crystal  space group  system  functional  volume [Å³ per atom]
WAl  P63/mmc  -  hybrid DFT (HSE06)  15.4
MnGaSi  I4/mmm  -2% biaxial strain in the (001) plane  SG4  12.8